Calculated properties

crystal, space group, case, theory, remark, substitution energy [eV]
SrCu2O4, I41/a, "Pt substituting for Cu, 1 in 8", HSE06, -, -0.1
L12 Ni3Fe, -, "substitutional aluminum impurity at the iron site, substituted fraction x = 1/8", SevenNet-0 (machine-learned potential), -, -1.3
monoclinic Sn2Ge2Se3Te, "Pm, No. 6", "substitutional iodine impurity at the tellurium site (3-fold site), substituted fraction x = 1/4", r2SCAN, doubtful: it includes the strain energy of another functional's geometry, 0.5
rhombohedral YInSe2, "R-3m, No. 166", "substitutional tin impurity at the yttrium site, substituted fraction x = 1/7", vdW-DF-C09, doubtful: it includes the strain energy of another functional's geometry, 4.0
trigonal Ti3FeAl3Si2, "P31m, No. 157", "substitutional gallium impurity at the silicon site, substituted fraction x = 1/6", rMS-RPBEl, doubtful: it includes the strain energy of another functional's geometry, 0.1
Ni3Si, P63/mmc, "Fe substituting for Ni, 1 in 18", SOGGA11, doubtful: it includes the strain energy of another functional's geometry, 0.3
HfGe5N8, R-3m, "P substituting for N (next to 4 Ge), 1 in 16", LDA, doubtful: it includes the strain energy of another functional's geometry, 2.4
trigonal NbW3Se6Te2, "P3m1, No. 156", "substitutional arsenic impurity at the tellurium site (site 1 of 2), substituted fraction x = 1/6", r2SCAN+rVV10, -, 0.6
cubic WSnO4, "P2_13, No. 198", "substitutional indium impurity at the tin site, substituted fraction x = 1/4", r2SCAN, -, 0.7
orthorhombic AgCu2PS4, "Pmn2_1, No. 31", "substitutional manganese impurity at the phosphorus site, substituted fraction x = 1/4", r2SCAN+rVV10, -, -0.4
Sc4GeTe4, C2/m, "I substituting for Te (4-fold site), 1 in 24", SG4, doubtful: it includes the strain energy of another functional's geometry, -0.4
orthorhombic BaNi2Cu3, "Cmcm, No. 63", "substitutional manganese impurity at the nickel site, substituted fraction x = 1/8", PBEsol, -, 0.5
rhombohedral K4PtP2, "R-3m, No. 166", "substitutional strontium impurity at the potassium site (6-fold site), substituted fraction x = 1/16", SG4, doubtful: it includes the strain energy of another functional's geometry, -1.3
YSc2Pd4Zn, R-3m, "Lu substituting for Y, 1 in 4", r2SCAN+SOC, -, -0.1
hexagonal BaRh3B2, "P6/mmm, No. 191", "substitutional iron impurity at the rhodium site, substituted fraction x = 1/18", vdW-DF2, doubtful: it includes the strain energy of another functional's geometry, 1.1
orthorhombic Ta5Si3, "Fmmm, No. 69", "substitutional indium impurity at the silicon site (10-fold site), substituted fraction x = 1/12", PBEsol, -, 2.0
Ba3Ga2Al3, P63/mmc, "K substituting for Ba (14-fold site), 1 in 12", rev-vdW-DF2, doubtful: it includes the strain energy of another functional's geometry, 1.2
rhombohedral Zn4SSeTe2, "R3m, No. 160", "substitutional antimony impurity at the zinc site (next to 3 S and 1 Te), substituted fraction x = 1/16", LDA, doubtful: it includes the strain energy of another functional's geometry, 2.4
orthorhombic ZrPdGe, "Pnma, No. 62", "substitutional tin impurity at the germanium site, substituted fraction x = 1/8", r2SCAN, -, 0.9
TaSi2, P3112, "Re substituting for Si, 1 in 18", r2SCAN, -, 2.3
monoclinic LaY2Ni4Zn2, "C2/m, No. 12", "substitutional titanium impurity at the yttrium site, substituted fraction x = 1/8", MACE-MPA-0 (machine-learned potential), -, 0.9
alpha-La2W2O9, -, "substitutional germanium impurity at the tungsten site (5-fold site), substituted fraction x = 1/4", GAM, doubtful: it includes the strain energy of another functional's geometry, 4.9
NaLi2CrO4, I-42m, "Ca substituting for Na, 1 in 4", r2SCAN, doubtful, -2.5
monoclinic Y3Cu2Ga9, "C2/m, No. 12", "substitutional lead impurity at the gallium site (6-fold site), substituted fraction x = 1/18", r2SCAN, -, 1.0
tetragonal Pd6CuBi, "P4/mmm, No. 123", "substitutional antimony impurity at the bismuth site, substituted fraction x = 1/4", rev-vdW-DF2, doubtful: it includes the strain energy of another functional's geometry, -0.5
monoclinic Ba2Zn2Al, "C2/m, No. 12", "substitutional lithium impurity at the zinc site (9-fold site), substituted fraction x = 1/12", PBEsol, -, 0.4
B20 NiSi, "P2_13, No. 198", "substitutional indium impurity at the nickel site, substituted fraction x = 1/16", HSE06, -, 4.8
hexagonal Ti3GaN2, "P6_3/mmc, No. 194", "substitutional oxygen impurity at the nitrogen site, substituted fraction x = 1/16", r2SCAN, -, -1.4
Hf3TiTe8, -, "Se substituting for Te (next to 3 Hf) in a sheet, 1 in 24", PBEsol, -, -0.8
tetragonal Fe3Pt2Ni3, "P4mm, No. 99", "substitutional ruthenium impurity at the iron site (next to 6 Fe, 2 Ni and 4 Pt), substituted fraction x = 1/12", r2SCAN, -, 0.7
monoclinic SrYF5, "C2/c, No. 15", "substitutional bromine impurity at the fluorine site (2-fold site), substituted fraction x = 1/20", PBEsol, -, 3.7
rhombohedral SrPt4Ga2Al, "R-3m, No. 166", "substitutional sodium impurity at the strontium site, substituted fraction x = 1/4", PBEsol, -, 1.9